Calculated properties

Cl-terminated Si(110), reaction SiH4(g) + Cl* → SiH3* + HCl(g) (exchange with a surface group; the two bonds swap partners) at a surface Si atom, 1.25 nm² surface cell
functional: r²SCAN+rVV10
remark: includes the strain of a crowded layer
ΔZPE‡ (transition state minus adsorbed state): -0.04 eV
difference in zero-point energy between the transition state and the separated reactants: -0.02 eV
change in zero-point energy on adsorption, before reaction: 0.02 eV
zero-point correction to ΔE_rxn, from the separated reactants to the separated products: 0.00 eV

alpha-cristobalite SiO2 (101) surface, single silanol coverage 4.9 /nm², reaction O-HfCl3* + MeNH2 → O-HfCl2(NHMe)* + HCl (co-reactant's ligand exchange; following O-H* + HfCl4 → O-HfCl3* + HCl; the grafted Hf is bonded to one O and one OH of the surface), 1.63 nm² surface cell
functional: r²SCAN+rVV10
remark: the saddle may be that of another motion
ΔZPE‡ (transition state minus adsorbed state): -0.20 eV
difference in zero-point energy between the transition state and the separated reactants: -0.10 eV